Computed values

transition-state theory on r²SCAN+rVV10 run on biaxially strained H-covered Si(001)-(2×1), ε = +1.5%, reaction GeH4(g) + H* → GeH3* + H2(g) (exchange with a surface group; the molecule's Ge atom gives one of its own H atoms to the leaving group, and takes the surface's) at a surface Si atom, 2.44 nm² simulation cell (remark: not checked against measurements; a lower path may exist) finished: decadic logarithm of the rate per available site in 1/s, from the gas phase over the barrier, at 1 Torr and 400 °C = -9.5, decadic logarithm of the rate per available site in 1/s, from the gas phase over the barrier, at 1 Torr and 600 °C = -6.1, decadic logarithm of the rate per available site in 1/s, from the gas phase over the barrier, at 1 Torr and 800 °C = -3.9, decadic logarithm of the rate per available site in 1/s, from the gas phase over the barrier, at 1 Torr and 1000 °C = -2.4
transition-state theory on r²SCAN+rVV10 run on α-quartz SiO2(0001) with 9.7 geminal silanols per nm², etch step (*O)2Si(OH)2 + HF(g) → (*O)SiF(OH)2 + *OH (HF breaking the Si-O back bond), 1.44 nm² cell (remark: this method missed its lab check on barriers) finished: log10 of the rate in s⁻¹ at which a free site reacts over the barrier with the gas at 1 Torr, 25 °C = -14.4, log10 of the rate in s⁻¹ at which a free site reacts over the barrier with the gas at 1 Torr, 250 °C = -7.2, log10 of the rate in s⁻¹ at which a free site reacts over the barrier with the gas at 1 Torr, 600 °C = -3.3, log10 k_ads→TS (s⁻¹) at 25 °C, adsorbed state as reactant = -13.2, log10 k_ads→TS (s⁻¹) at 250 °C, adsorbed state as reactant = -2.1, log10 k_ads→TS (s⁻¹) at 600 °C, adsorbed state as reactant = 3.8